Computed values

Task: estimate the OFR2 result for Mg3Y3AgZn2(10-10) (space group P-62m) (thickness t = 19.4 Å).
Answer: vacuum work function 3.10 eV

Task: estimate the HSE06 result for SrAg2In5(100) (space group Immm) (thickness t = 11.0 Å).
Answer: vacuum work function 3.95 eV

Q: What does HSE06 give for the (110) surface of YbHg (space group Pm-3m) (10.4 Å film)?
A: The vacuum work function is 3.26 eV.

Q: What does PBEsol give for WPtNi(100) (space group I4mm) (thickness t = 5.4 Å)?
A: The vacuum work function is 4.91 eV.